DFT results

Ga2Zr2SiTe (space group Cmcm); r2SCAN+rVV10; formation energy -0.67 eV per atom